First-principles data

PBEsol (partly with r²SCAN force constants) + T-matrix and Boltzmann transport run on boron nitride (BN) (F-43m), B-site Mo (Mo_B), charge state +1, 2 unpaired electrons, free-carrier scattering neglected (remark: the same calculation in r2SCAN missed its lab check on dopants that give free carriers; the defect's scattering is probably a little low; leaves out scattering by the defect's spin or reorientation; from a small supercell, whose images affect the defect strongly) finished: threshold defect concentration (10% decrease in lattice thermal conductivity κ_lat, 300 K) = 3.4e+18 cm^-3, threshold defect concentration (50% decrease in lattice thermal conductivity κ_lat, 300 K) = 5.3e+19 cm^-3
r2SCAN meta-GGA run on cobalt disilicide (CoSi2) (Fm-3m), unsupported 1.13-nm-thick nanosheet with (110) faces, made, 6 layers of atoms, upper face decorated with ordered oxygen adatoms (5 nm⁻²), J ∥ [1-10], T = 300 K (remark: not checked against measurements) finished: width-normalised Sharvin conductance GSh/W = 8.49 G₀/nm, Sharvin conductance per unit cross section GSh/A = 0.584 ×10¹⁵ S/m², ballistic G/A as a fraction of the bulk value = 0.731, σ/σ_bulk in the constant relaxation time approximation with τ = τ_bulk = 0.505, fraction of the adsorbate-free film's ballistic conductance along the same lattice direction = 0.899
rev-vdW-DF2//r²SCAN+rVV10 run on ZnF2(110) with one added ZnF2 unit, reaction Zn* + 2 F* + 2 Hhfac(g) → Zn(hfac)2(g) + 2 HF(g) at the added Zn atom (originally bonded to 5 F), A = 1.65 nm² per surface cell (remark: r2SCAN+rVV10 missed its lab check on which materials etch; a structure isn't fully relaxed) finished: ΔE_rxn per atom removed (overall reaction) = 0.78 eV
DFT (PBEsol) run on ThCr2Si2-type YIr2Si2 (remark: not checked against measurements) finished: ρλ along the a axis at constant λ = 20.0 ×10⁻¹⁶ Ω m², ρ₀λ product along c (constant mean free path approximation) = 11.5 ×10⁻¹⁶ Ω m², product of bulk resistivity and electron mean free path, averaged over current directions, with constant mean free path = 16.0 ×10⁻¹⁶ Ω m²
ωB97M-V//ωB97X-D3(BJ) run on removal of a neutral NH2 fragment from ReO(NH2)⁺ in vacuum to leave ReO⁺ (remark: not checked against measurements; a ground state's spin is unsure) finished: energy of dissociation at 0 K = 4.75 eV
r2SCAN meta-GGA run on amorphous indium gallium zinc oxide with an atomic ratio of In:Ga:Zn = 1:2:1, Zn atom (bonded to 4 O; 3.80 Å from the defect) at an O vacancy (charge 0; the missing O was bonded to 2 Ga and 1 Zn; nearest metals Ga at 1.5 Å, Ga at 1.6 Å, Zn at 2.1 Å, Zn at 3.4 Å and Ga at 3.5 Å) (remark: such values missed their lab check; a learned potential made the glass) finished: QCC C_Q for Zn-67 = -16.2 MHz, ηQ = 0.89
r²SCAN+rVV10//rev-vdW-DF2 run on CH2* + O* -> CH* + OH* on Co (0001) (remark: the same calculation in rev-vdW-DF2 missed its lab check) finished: activation energy relative to the separately adsorbed reactants = 1.06 eV
optB88-vdW//rev-vdW-DF2 run on cyclo-CH2CH2CH2CH2CH adsorbed on the Co/Si-terminated CoSi(100) surface (remark: the same calculation in rev-vdW-DF2 missed its lab check) finished: formation energy ΔEf with respect to gaseous CH4 and H2 = 3.15 eV